* 1T-TaS2 (P-3m1), Ni substituting for Ta, 1 in 9: r2SCAN+D3(BJ) (remark: doubtful) electronic density of states near the Fermi level (within about 0.4 eV) 0.382 states/eV per atom, total magnetic moment per cell 2.121 μB, highest spin moment of any atom 1.331 μB
* nickel vanadium sulfide NiV2S4 (P-1, No. 2), vanadium-site Cd, 1 out of 10: HSE electronic density of states near the Fermi level (within about 0.4 eV) 0.216 states/eV per atom
* Ga4NP2Sb (Pmm2, No. 25), neutral Sb vacancy, 32-atom simulation cell: GGA-PBEsol electronic density of states near the Fermi level (within about 0.4 eV) 0.157 states/eV per atom
* ordered TiCuAl5.5Ga0.5 (P1, No. 1), pair in the close arrangement: HSE electronic density of states near the Fermi level (within about 0.4 eV) 0.245 states/eV per atom
* hafnium titanium nitride Hf6TiN7 (R-3m, No. 166), N-site Se (site 1 of 4), Se doping level: 4.76%: GGA-PBEsol electronic density of states near the Fermi level (within about 0.4 eV) 0.334 states/eV per atom
* palladium telluride PdTe2 (P-3m1, No. 164), Te-site N, 1 out of 18: r2SCAN+D3(BJ) electronic density of states near the Fermi level (within about 0.4 eV) 0.445 states/eV per atom
* 9R-BaRuO3 (R-3m): r2SCAN+rVV10 (remark: doubtful: the average over energy may be far from the value at the Fermi level itself, and can even change the other way) electronic density of states near the Fermi level (within about 0.4 eV) 0.592 states/eV per atom
* Pd11In5 intermetallic (P2/m, No. 10), neutral Pd vacancy (site 6 of 7), 32-atom simulation cell: HSE electronic density of states near the Fermi level (within about 0.4 eV) 0.222 states/eV per atom
* Sn2Pt3S3Se7 (P3m1, No. 156): HSE electronic density of states near the Fermi level (within about 0.4 eV) 0.089 states/eV per atom
* PdWP2 (P63/mmc): r2SCAN+SOC electronic density of states near the Fermi level (within about 0.4 eV) 0.263 states/eV per atom
* tantalum niobium vanadium nitride TaNb2VN4 (P3m1, No. 156), neutral Nb vacancy (site 2 of 2), 32-atom simulation cell: optB88-vdW electronic density of states near the Fermi level (within about 0.4 eV) 0.271 states/eV per atom
* TaPt9Ga2 intermetallic (P4/mmm, No. 123), Ga-site Pb, 1 out of 8: HSE electronic density of states near the Fermi level (within about 0.4 eV) 0.314 states/eV per atom
* Ca4RhPd3 (P4/mmm), neutral Rh-on-Ca antisite, 32-atom cell: v2-sregTM electronic density of states near the Fermi level (within about 0.4 eV) 0.528 states/eV per atom
* GeSi3C (Cm, No. 8), neutral C vacancy (next to 1 Ge and 3 Si), 40-atom simulation cell: OFR2 electronic density of states near the Fermi level (within about 0.4 eV) 0.155 states/eV per atom
* strontium gold antimonide Sr2Au2Sb (Immm, No. 71), Sb-site Bi, Bi doping level: 16.7%: SCAN electronic density of states near the Fermi level (within about 0.4 eV) 0.408 states/eV per atom
* BaGe3 (I4/mmm), La substituting for Ba (12-fold site), 1 in 8: r2SCAN+SOC electronic density of states near the Fermi level (within about 0.4 eV) 0.371 states/eV per atom
* gold copper silicide AuCu4Si (C2/m, No. 12), neutral antisite Cu on the Au sublattice, 24-atom simulation cell: r²SCAN (remark: doubtful) electronic density of states near the Fermi level (within about 0.4 eV) 0.337 states/eV per atom
* ordered Ga0.25Al0.75P0.25Sb0.75 (R3m, No. 160), neutral Al vacancy (site 2 of 3), 32-atom simulation cell: r²SCAN electronic density of states near the Fermi level (within about 0.4 eV) 0.238 states/eV per atom
* strontium palladium tin antimonide Sr2Pd4SnSb3 (P-4m2, No. 115), neutral Sb vacancy (5-fold site), 30-atom simulation cell: HSE electronic density of states near the Fermi level (within about 0.4 eV) 0.378 states/eV per atom
* yttrium nickel copper phosphide Y2Ni4CuP3 (P-4m2, No. 115): HSE12s electronic density of states near the Fermi level (within about 0.4 eV) 0.308 states/eV per atom
* palladium copper oxide Pd3CuO6 (Cmmm, No. 65), neutral native Cu interstitial, 30-atom simulation cell: GGA-PBEsol electronic density of states near the Fermi level (within about 0.4 eV) 0.333 states/eV per atom
* rhodium sulfide Rh3S8 (R-3, No. 148), neutral native S interstitial, 33-atom simulation cell: HSEsol electronic density of states near the Fermi level (within about 0.4 eV) 0.264 states/eV per atom
* yttrium palladium germanide Y4Pd3Ge (Pmm2, No. 25), neutral Ge vacancy, 32-atom simulation cell: r²SCAN electronic density of states near the Fermi level (within about 0.4 eV) 0.649 states/eV per atom
* Ca2Cu4Zn3Al intermetallic (P-4m2, No. 115), Al-site Pb, 1 out of 4: r²SCAN electronic density of states near the Fermi level (within about 0.4 eV) 0.429 states/eV per atom